When Rb2CdGeSe4 (I-4) is calculated with HSE06, the ρ$_{calc}$ is 4.226 g/cm³, the average nearest-neighbor distance ⟨d$_{NN}$⟩ is 2.688 Å, the lattice parameter a is 7.706 Å, the unit cell dimension c is 8.893 Å and the first-shell ⟨d⟩ at the Rb site is 3.610 Å.

When FeSbO$_{4}$ (I4$_{1}$md, No. 109) is calculated with r2SCAN, the ρ$_{calc}$ is 6.186 g/cm³, the average nearest-neighbor distance ⟨d$_{NN}$⟩ is 1.941 Å, the lattice parameter a is 6.551 Å, the unit cell dimension c is 6.046 Å and the mean distance between the antimony site and the 6 closest atoms is 1.997 Å. Measurements on FeSbO4 (rutile, P42/mnm) find a density of 6 g/cm³ (powder).

When HfTi$_{2}$SiO$_{8}$ (Immm, No. 71) is calculated with r2SCAN, the ρ$_{calc}$ is 5.811 g/cm³, the average nearest-neighbor distance ⟨d$_{NN}$⟩ is 1.872 Å, the lattice parameter a is 5.943 Å, the b is 6.355 Å, the unit cell dimension c is 6.511 Å and the mean distance between the titanium site and the 6 closest atoms is 1.965 Å.

When Cd$_{5}$BeS$_{3}$Te$_{3}$ (Cm, No. 8) is calculated with HSE06, the ρ$_{calc}$ is 5.242 g/cm³, the average nearest-neighbor distance ⟨d$_{NN}$⟩ is 2.496 Å, the lattice parameter a is 16.07 Å, the b is 4.297 Å, the unit cell dimension c is 9.970 Å and the lattice angle β of the conventional cell is 105.0 degrees.